Q: What does DFT-PBEsol give for the band of the Si-H stretch of SiH bonded to three Si (one mode per cell) beside the reacting site before the step SiH2Cl2(g) → SiHCl2* + H* (at two bonded surface atoms (bare Ge and bare Ge)) on Si(110) covered with hydrogen except at the reacting site (1.3 nm² supercell) (remark: not checked against measurements; rough, from few k-points)?
A: The infrared intensity (per cell, summed over both in-plane directions) is 48 km/mol.

Task: estimate the DFT-r2SCAN result for a vacancy of Sc in cubic Sc2O3 in Ia-3 (on the Sc site with 6 O neighbours at a mean 2.12 Å, net spin 1 μB at charge +2 and 0 μB at charge +1) (remark: the same atoms are lower as another defect; the spin is unsure; may be a broken-symmetry spin state; this method missed its lab check).
Answer: transition level above valence band (+2/+1) 0.03 eV and transition level below conduction band (+2/+1) 4.41 eV

Q: What does DFT-PBEsol give for the band of the bend of OH bonded to two Al (the highest in wavenumber of 4 such; one mode per cell) at the reacting site after the step O-H* + MoCl5 → O-MoCl4* + HCl on α-Al2O3(0001) (hydroxylated, bridging OH: 15.3 nm⁻²) (1.4 nm² supercell) (remark: not checked against measurements; the product may have lower forms)?
A: The infrared intensity (per cell, field normal to the surface) is 1.0 km/mol.

Q: What does DFT (LDA) give for polar orthorhombic (Pca21) HfO2 with Y on 6.25% of the cation sites and Ta on 6.25% of the cation sites ((001) film at -2% biaxial strain, one quasi-random Hf28Y2Ta2O64 cell, uniform polarization reversal with oxygen crossing the cation planes, through Pbcm) (remark: the same calculation in r2SCAN+rVV10 missed its lab check; real films switch at far lower fields)?
A: The intrinsic coercive field from the path's steepest slope (forward) is 22.4 MV/cm and the intrinsic coercive field from the path's steepest slope (backward) is 24.2 MV/cm.

Q: What does rev-vdW-DF2//r2SCAN+rVV10 give for the reaction ZrBr2* + F* + HBr(g) → ZrBr3* + HF(g) at a top Zr atom (originally bonded to 6 F) on a-ZrF4 (surface unit cell of 1.39 nm²) (remark: not checked against measurements; a state may be metastable; one site of one small amorphous model)?
A: The reaction energy of the ligand's uptake is 0.81 eV.

Task: estimate the r2SCAN+rVV10 on rev-vdW-DF2 geometries result for an ordered monolayer of the carboxylic acid C13H26O2 (R-COOH → RCOO* + ½ H2, R = dodecyl) on bare WC(0001), ending in W (4.55 molecules/nm², 1 per cell) (remark: not checked against measurements; a carboxylate has bent over, and binds through its carbon too).
Answer: reaction energy per molecule (from the uncoated surface and the gas, negative if favourable) -3.01 eV

Task: estimate the DFT-HSE06 result for a substitutional Al impurity at the Hf site complexed with a substitutional Ti impurity at the Hf site in HfZrO4 in Pc (polar orthorhombic phase, Hf and Zr in alternate (001) planes, charge 0, spin 1/2, about C1 symmetry, nucleus: O with 1 Al at 1.87 Å, 1 Zr at 2.25 Å and 1 Ti at 2.71 Å, with the most spin) (remark: a lower, rearranged state exists).
Answer: net p spin on the atom (in its PAW sphere) 0.609 electrons

Task: estimate the CCSD(T)//ωB97X-D3(BJ) result for the protonolysis reaction Hf(NH2)I3(g) + NH3(g) → Hf(NH2)2I2(g) + HI(g) (remark: the same calculation in ωB97M-V missed its lab check on transition metals' reaction enthalpies).
Answer: reaction enthalpy at 298 K 68.4 kJ/mol

Task: estimate the ωB97M-V//ωB97X-D3(BJ) result for the gas-phase dissociative electron attachment e⁻ + Zr(NHtBu)(OMe)3 → Zr(OMe)3⁻ + NHtBu (remark: not checked against measurements).
Answer: thermochemical threshold energy at 0 K 3.76 eV

Q: What does B2GP-PLYP-D3(BJ)//ωB97X-D3(BJ) give for the gas-phase dissociative ionization e⁻ + Co(iPr-amd)2 → Co(iPr-amd) + iPr-amd⁺ (rearranged) + 2 e⁻ (iPr-amd: N,N'-diisopropylacetamidinato) (remark: not checked against measurements; spin-contaminated; an electronic state is unsure)?
A: The thermochemical threshold energy at 0 K is 10.18 eV.

Task: estimate the r2SCAN+rVV10//rev-vdW-DF2 result for the reaction Ru(dmbd)(CO)3* + O* → Ru(dmbd)(CO)2* + CO2* on Ru(10-15) precovered with 5.9 O per nm² (1.69 nm² cell, dmbd: 2,3-dimethylbutadiene) (remark: the same calculation in rev-vdW-DF2 missed its lab check on clean surfaces' barriers; the layer rearranges into a higher form than its reference, and a lower one may exist; the search may have missed a lower arrangement of the layer; the clean surface was searched harder than the layer; it binds differently on the clean surface; the clean surface's cell may differ in width; the clean surface's value is doubtful).
Answer: energy of the transition state less that on the clean surface, both relative to the gas 2.20 eV

Q: What does rev-vdW-DF2 give for the band of the O-H stretch of OH bonded to Si (one mode per cell) at the reacting site after the step Hf-O-H* + ZnEt2 → Hf-O-ZnEt* + C2H6 (earlier: HfCl4 binds at O-H and loses Cl as HCl, then H2O replaces the grafted group's Cl with OH, releasing HCl (three times)) on (101) surface of α-cristobalite SiO2 with 4.9 Q³ silanols/nm² (1.6 nm² supercell) (remark: the product may have lower forms)?
A: The mean length of the stretching bonds is 0.975 Å.

Q: What does B2GP-PLYP-D3(BJ)//ωB97X-D3(BJ) give for the gas-phase dissociative ionization e⁻ + GeMe3(NiPr2) → GeMe2(NiPr2)⁺ + CH3 + 2 e⁻ (remark: not checked against measurements)?
A: The thermochemical threshold energy at 0 K is 8.61 eV.

Q: What does optB88-vdW//rev-vdW-DF2 give for dissociation of adsorbed cyclo[CH(SiH)CHCHCHCH] into adsorbed Cp and adsorbed SiH on Mo/Si-terminated tetragonal MoSi2(110) (remark: not checked against measurements)?
A: The reaction energy (each species adsorbed separately) is 0.06 eV.

Q: What does rev-vdW-DF2 on r2SCAN+rVV10 geometries give for one Kr atom in Al3O3N (amorphous) (most favorable site in one cell, center to nearest glass atom 2.1 Å before insertion, shortest contact after insertion 2.51 Å for Kr–Al) (remark: not checked against measurements; a learned potential made the glass; bonds of the glass change)?
A: The solution energy (from the free gas, negative if bound) is 3.23 eV.

Q: What does DFT-HSE06 give for Si on Hf's site in a stack of amorphous HfO2 between TiN(001) electrodes (in a-HfO2, 3.1 Å from the outermost electrode plane of interface 1, 1N+5O coordination, 8.6×10¹³ cm⁻²) (remark: one site in one model; the defect moves or rebonds away from this site)?
A: The number of Bader electrons that the electrode gains from the defect is -0.08 and the Bader charge of the Si atom is 3.30 e.

Task: estimate the DD-r2SCAN result for a substitutional Sn impurity at the Hf site complexed with H at an interstitial site in monoclinic HfO2 in P21/c (spin-polarized, total moment 0 μB at charge state +1 and 1 μB at charge state 0) (remark: one charge is never the lowest (negative U); such barriers missed their lab check, and real ones can be far lower).
Answer: Marcus capture barrier (electron capture at charge +1) 0.01 eV

Q: What does r2SCAN with HSE06 band edges + a hydrogenic model with r2SCAN's band mass give for a substitutional I impurity at the Se site in cubic MgZn7Se8 in F-43m (ordered alloy, 16e site, 4 Zn neighbours at a mean 2.47 Å, most favourable growth conditions, Δμ_I = -1.22 eV and Δμ_Se = -1.7 eV relative to the elements) (remark: not converged with the cell's size; not checked against measurements)?
A: The formation energy with Fermi level at valence band top (charge 0) is 1.50 eV.

Task: estimate the PBE0-D3(BJ) on r2SCAN+rVV10 geometries result for one Ne atom in amorphous Al2SiO5 (at one cell's bottleneck, in a ring of 4 Al, 2 Si and 6 O atoms, centred 1.43 Å from the nearest atom of the undisturbed glass, closest contact Ne to O 2.23 Å) (remark: not checked against measurements; a learned potential made the glass).
Answer: barrier to permeation (highest point of the easiest path through the glass, relative to the free gas) 1.96 eV

Task: estimate the DFT-HSE06 result for a substitutional Zn impurity at the Ga site complexed with a substitutional Zn impurity at the Ga site in wurtzite GaN (energetically preferred configuration in each charge state) (remark: not checked against measurements).
Answer: transition level above the valence band top at a hydrostatic volume change of -1.5% (0/-1) 0.335 eV, transition level above the valence band top at a hydrostatic volume change of +1.5% (0/-1) 0.315 eV, transition level above the valence band top at -2% biaxial strain in the (001) plane (0/-1) 0.356 eV, transition level above the valence band top at -1% strain under uniaxial stress along [100] in the most favourable orientation (0/-1) 0.256 eV and transition level above the valence band top at +1% strain under uniaxial stress along [100] in the most favourable orientation (0/-1) 0.269 eV

Task: estimate the RPBE//rev-vdW-DF2 result for Zn(C2H5)* → Zn* + C2H5* on Pt(111) (remark: no saddle, as the path falls straight to the products).
Answer: energy of the proposed path's top above the adsorbed reactant 0.60 eV

Q: What does LAK on r2SCAN geometries give for a Zn atom (bonded to 4 O at 1.90 to 2.15 Å) in a-Ga-Zn-O (cation ratio Ga:Zn = 2:1) (pristine, quenched model 3) (remark: such values missed their lab check; a learned potential made the glass; the sign means little, as η is near 1)?
A: The quadrupole coupling C_Q of ⁶⁷Zn is 21.4 MHz.

Q: What does RPBE on rescaled r2SCAN geometries give for He at an interstitial site in cubic TiC in Fm-3m (energetically most favorable site, chemical potential taken from gaseous He) (remark: not checked against measurements)?
A: The solution energy (without zero-point energy) is 4.57 eV and the solution energy (with zero-point energy from r2SCAN) is 4.65 eV.

Task: estimate the PBEsol ΔSCF on HSE06+D3(BJ) geometries result for a Mo atom (bonded to 5 S at 2.35 to 2.40 Å; 2.4 Å from the defect's centre; 3.0 Å into the monolayer MoS2 from the other interface) at an S vacancy (charge -1; spin moment 1 μB; 1.5 Å into the monolayer MoS2 from the interface) in a stack of HfO2 (amorphous) on MoS2 (monolayer) (remark: atoms' shifts narrowly missed their lab check; one small model of the interface; the mean of any spin-split line).
Answer: core-level Mo 3d binding-energy shift (relative to the mean line inside the monolayer MoS2 without the defect) -0.82 eV